Computed values

## clean β-Ga2O3(010) slab, surface Ga atom (bonded to 5 O; 1.7 Å below the adsorbate-free surface's top heavy atom) beside reacted B2H6 (split into B2H5 (on O) and H (on Ga)), surface coverage 0.73 nm⁻²
r2SCAN ΔSCF on r2SCAN+rVV10 geometries results
remark: its lab check passed, but had no case like this; the surface is metastable, as it has a lower form; its calibration, in a metal, may not carry over; other products may be lower
Ga 2p3/2 BE (vs. E_vac of the adsorbate-free surface, one-point calibration to experiment): 1123.16 eV

## amorphous InGaZnO4 with 6.9 OH per nm², surface Ga atom (bonded to 4 O, and to Cl of the adsorbate; 2.3 Å below the adsorbate-free surface's top heavy atom) beside the adsorbed product of the step O-H* + O-ZrCl3* → (O)2ZrCl2* + HCl (earlier: ZrCl4 binds at O-H and loses Cl as HCl), coverage 0.86 per nm²
HSE06 ΔSCF on r2SCAN+rVV10 geometries results
remark: its lab check passed, but had no case like this; one small patch, and a learned potential made the glass; the surface is metastable, as it has a lower form; its calibration, in a metal, may not carry over; the product may have lower forms
Ga 2p3/2 BE (vs. E_vac of the adsorbate-free surface, one-point calibration to experiment): 1122.25 eV